Simulation summary

According to r2SCAN+rVV10, ScHf(CN₃)(CN₂) [P2₁/m] has a calculated bandgap of 0.9 eV.
At the DFT-HSE06 level, NaCaSb [P4/nmm] shows a calculated bandgap of 1.6 eV.
At the DFT-r2SCAN level, Nb₇Ge₃ [P2₁/m] shows a calculated bandgap of 0.0 eV.
According to DFT-r2SCAN, Sr3ScInSb4 [Pmn21] has a calculated bandgap of 0.9 eV.